B2GP-PLYP-D3(BJ)//ωB97X-D3(BJ) run on gaseous WSCl2, name: dichlorosulfidotungsten (remark: not checked against measurements; a ground state's spin is unsure; spin-contaminated) finished: vertical ionization energy = 8.44 eV